| formula | system | theory | remark | result |
|---|---|---|---|---|
| Al segregated to the Σ3 (112)[1-10] coherent twin STGB in body-centred cubic Mo | taking the place of molybdenum atoms, 8.22 solute atoms per square nanometre | LAK + Landauer transport | the same calculation in r2SCAN missed its lab check on pure metals' clean boundaries; the solute hardly binds there; the solute's site lies off the boundary plane; may not be converged | added area-specific resistance vs. the undoped boundary 0.505 fΩ m²; Sharvin-corrected specific resistance 1.18 fΩ m²; mean reflection coefficient for electrons 57.7 %; Landauer conductance per unit cross-sectional area 0.4882 ×10¹⁵ S/m² |
| Ti at the Σ5 (310)[001] symmetric tilt grain boundary in fcc Cu | substituting for Cu, 1.24 solute atoms per nm² | LDA + Landauer transport | the same calculation in r2SCAN missed its lab check on pure metals' clean boundaries; may not be converged; its magnetic state is unsure | added area-specific resistance vs. the undoped boundary 0.158 fΩ m²; Sharvin-corrected specific resistance 0.306 fΩ m²; mean reflection coefficient for electrons 26.0 %; Landauer conductance per unit cross-sectional area 0.8498 ×10¹⁵ S/m² |
| Mo at the (10-13)[1-210] symmetric tilt grain boundary in hcp Ru | substituting for Ru, 1.5 solute atoms per nm² | PBEsol + Landauer transport | the same calculation in r2SCAN missed its lab check on pure metals' clean boundaries; may not be converged | added area-specific resistance vs. the undoped boundary 0.029 fΩ m²; Sharvin-corrected specific resistance 0.349 fΩ m²; mean reflection coefficient for electrons 37.9 %; Landauer conductance per unit cross-sectional area 1.087 ×10¹⁵ S/m² |
| nickel in place of aluminum at an asymmetric 52.2° Σ75 (3 -4 0)/(2 -11 10) grain boundary in NiAl with the CsCl structure | 6.5 antisite defects per nm², lowest-energy structure found | PBEsol + Landauer transport | the same calculation in r2SCAN missed its lab check on pure metals' clean boundaries; includes any change in the boundary's own structure; a lower structure may exist; may depend on the cell's size; may not be converged | added area-specific resistance vs. the undoped boundary 0.155 fΩ m² |
| oxygen as an impurity at the asymmetrical 52.2° (3 -4 0)//(2 -11 10) boundary (Σ = 75) in RuAl with the CsCl structure | lowest arrangement found, 1.5 solute atoms per nm² | r²SCAN + Landauer transport | this method missed its lab check on pure metals' clean boundaries | added area-specific resistance vs. the undoped boundary 0.17 fΩ m²; Sharvin-corrected specific resistance 1.51 fΩ m²; ⟨R⟩ for electrons impinging from the (3 -4 0) grain 67.2 %; ⟨R⟩ for electrons impinging from the (2 -11 10) grain 67.3 %; Landauer conductance per unit cross-sectional area 0.4452 ×10¹⁵ S/m² |